The initial uptake of Mo(C6H6)2 after the inhibitor bis(dimethylamino)dimethylsilane (100 Pa; a full layer wherever it stays) on uncovered TiN(100) compared with amorphous SiO₂ having an OH density of 4.1 nm⁻² (partial pressure of the precursor: 10 Pa) was studied in transition-state theory on rev-vdW-DF2//r2SCAN+rVV10 (no better than guessing on published processes) (remark: this method missed its lab check on sticking probabilities; first steps on ideal surfaces, not a film's selectivity; one patch of a glass that a learned potential made; the slab has a lower form; this approach missed its lab check on selectivity; uptake on SiO2 is rough; uptake on TiN(100) is rough), where its log10 of the uptake rate on TiN(100) over that on SiO2 (150 °C) equals 15.3 and its log10 of the uptake rate on TiN(100) over that on SiO2 (250 °C) equals 11.8.